At the optB86b-vdW level, the (100) surface of NbRu5 [Cmmm] (5.7 Å film) shows an electron work function of 4.92 eV. According to DFT-r2SCAN, a substitutional Sc impurity at the Zr site (ScZr) (next to 2 Nb and 6 Rh) in Zr6NbRh5 [C2/m] (sublattice concentration 1/12) has a lattice parameter a of 8.142 Å, a b lattice parameter of 13.80 Å, a c-axis length of 4.631 Å, a mean dopant-site bond length (CN = 8) of 2.863 Å and a ΔV_atom/V_atom of -0.377 %. At the DFT-r2SCAN level, a neutral Se self-interstitial (Se_i) in Mg2Pb2Se3Te [P1] (32-atom host supercell) shows a max. displacement of host atoms of 1.154 Å. At the optB86b-vdW level, a substitutional Cd impurity at the Mg site (CdMg) in MgHfNiZn [F-43m] (sublattice concentration 1/8) (remark: doubtful: it includes the strain energy of another functional's geometry) shows a substitution energy of 0.25 eV. According to r²SCAN+SOC, the (001) surface of Sc2W2C3 [C2/m] (10.3 Å film) has an electron work function of 4.37 eV. At the DFT-r2SCAN level, a neutral Se monovacancy (VSe) in La2PtSe [P63/mmc] (32-atom supercell, elemental reference states) shows a formation energy E_f of 4.60 eV. According to DFT-HSE06, Cd4HgS4Se [Imm2] has a lattice parameter a of 4.207 Å, a b lattice parameter of 4.207 Å, a c-axis length of 29.67 Å, a mass density of 5.424 g cm⁻³, a ⟨d_NN⟩ of 2.564 Å and a separation of the closest pair of atoms of 2.552 Å. According to DFT-PBEsol, HfZr3Ti4Mn4Ru4 [P-43m] has a bulk modulus B_0 of 194 GPa. At the PBEsol+SOC level, Y2CrCo2Al [C2/m] shows a near-Fermi-level density of states (DOS, window half-width ≈ 0.4 eV) of 1.178 states/eV per atom, a largest atomic spin magnetic moment of 1.962 μB and a magnitude of the largest atomic orbital magnetic moment of 0.009 μB. According to WC, LiPd2 [Fd-3m] has a near-Fermi-level density of states (DOS, window half-width ≈ 0.4 eV) of 0.462 states/eV per atom. According to DFT-r2SCAN, Ni2AgCuAl4 [Pmm2] has a near-Fermi-level density of states (DOS, window half-width ≈ 0.4 eV) of 0.286 states/eV per atom. At the DFT-PBEsol level, a neutral F self-interstitial (F_i) in PdTl2F5 [P4/mmm] (32-atom supercell, elemental reference states) (remark: doubtful) shows a formation energy E_f of -1.92 eV. According to PBEsol+D3, In substituting for Cd (site 2 of 5) in Cd7ZnS8 [Amm2] (1 in 14) has a calculated widest DOS gap near the Fermi level E_F of 0.861 eV and a calculated occupied-unoccupied gap of 0.000 eV. At the DFT-r2SCAN level, SrMgIn3 [F222] shows a bulk modulus B_0 of 42 GPa. According to DFT-r2SCAN, the (11-20) surface of Hf2PSe [R3m] (d_slab = 3.6 Å) has a ⟨d_NN⟩ of 2.524 Å, a film thickness (nucleus to nucleus) of 2.938 Å and a separation of the closest pair of atoms of 2.475 Å. At the DFT-r2SCAN level, a substitutional Hg impurity at the Al site (HgAl) in beta1-Cu3Al [Fm-3m] (sublattice concentration 1/8) shows a near-Fermi-level density of states (DOS, window half-width ≈ 0.4 eV) of 0.261 states/eV per atom. According to mBEEF, a neutral Au monovacancy (VAu) in La2AuCu2 [P4/mbm] (30-atom host supercell) has a near-Fermi-level density of states (DOS, window half-width ≈ 0.4 eV) of 0.757 states/eV per atom. According to DFT-HSE06, the (1 0 0) surface of YRuSb2 [P4/nmm] (d_slab = 13.0 Å) (remark: doubtful: it includes the strain energy of another functional's geometry) has a specific surface energy of 1.16 J/m^2. At the SOGGA11 level, C substituting for S in Zr2PS2 [R-3m] (1 in 14) shows a near-Fermi-level density of states (DOS, window half-width ≈ 0.4 eV) of 0.276 states/eV per atom. According to DFT (LDA), a 2D sheet of TiCl2 (titanium dichloride) [Fmm2] (2 monolayers) has an EA of 3.58 eV. At the DFT-HSE06 level, Cu2ZnGa2Se5 [Cm] shows an absorption edge at α = 10 μm⁻¹ of 2.317 eV, an optical reflectance for 589 nm light of 26.19 %, a refractive index at 589 nm of 3.057, a k (589 nm) of 0.329, a refractive index at 193 nm of 2.555 and a k (193 nm) of 1.694. At the PBEsol+DMFT level, a neutral Sb-on-Rh antisite (Sb_Rh) in VRhSb [F-43m] (24-atom host supercell) shows a long-time d-shell moment in the paramagnet (maximum over sites) of 1.880 μB and a largest instantaneous d-electron local moment of 2.568 μB. At the DFT (LDA) level, a substitutional Fe impurity at the Ni site (FeNi) in Ti3Ni2Si4 [C2/m] (sublattice concentration 1/8) shows a near-Fermi-level density of states (DOS, window half-width ≈ 0.4 eV) of 0.587 states/eV per atom. According to DFT-HSE06, the (11-20) surface of Ga3Al2P3Sb2 [R3m] (d_slab = 6.1 Å) has an ionization energy of 5.50 eV. At the SevenNet-l3i5 (machine-learned potential) level, a substitutional Mg impurity at the Nb site (MgNb) in Ba3SrNb2O9 [P-3m1] (sublattice concentration 1/4) shows a substitution energy of 7.20 eV. At the OFR2 level, a neutral Ru monovacancy (VRu) (next to 1 Ag, 9 Al and 4 Ru) in Ru2NiAgAl6 [Amm2] (30-atom supercell, elemental reference states) (remark: doubtful: it includes the strain energy of another functional's geometry) shows a formation energy E_f of 1.87 eV. At the HSEsol+SOC level, a (100) surface slab of CaAu2GaAl (around 8 Å in thickness) shows a near-Fermi-level density of states (DOS, window half-width ≈ 0.2 eV) of 0.463 states/eV per atom. At the r²SCAN+D3(BJ) level, CaCu4Zn4 [I4/m] shows a near-Fermi-level density of states (DOS, window half-width ≈ 0.2 eV) of 0.348 states/eV per atom. At the DFT-r2SCAN level, SrGa2B2O7 [Cmcm] shows a calculated widest DOS gap near the Fermi level E_F of 4.851 eV and a calculated occupied-unoccupied gap of 4.851 eV. According to DFT-HSE06, the (1 0 0) surface of InGa2Al2P5 [I-4m2] (d_slab = 7.8 Å) has an ionization energy of 5.79 eV. According to DFT-PBEsol, Ta3VFe4P4 [Pm] has a formation energy from the elements of -0.95 eV/atom. According to r²SCAN+SOC, the (0 1 0) surface of Pt4Pd3 [Immm] (d_slab = 7.8 Å) has a calculated band gap of 0.00 eV.